formula, space group, method, ħω_p [eV], √⟨v_F²⟩ [×10⁵ m/s], ρ0 × λ [×10⁻¹⁶ Ω m²], minimum plasma energy ħω_p [eV], largest principal plasma frequency [eV], ρλ product along the best axis [×10⁻¹⁶ Ω m²]
FeS2O8, C2/m, r²SCAN+U+rVV10, 0.87, 1.51, 107, 0.15, 1.23, 54.4